DFT results

When ordered BiBr0.5Cl0.5 (#8) (element: Bi) is calculated with r2SCAN with spin-orbit coupling, the field gradient Vzz at Bi is -152.73 10²¹ V/m², the asymmetry η of the gradient at Bi is 0.00, the quadrupole coupling of ²⁰⁹Bi is 1558.4 MHz and the frequency of ²⁰⁹Bi's highest NQR line is 259.7 MHz.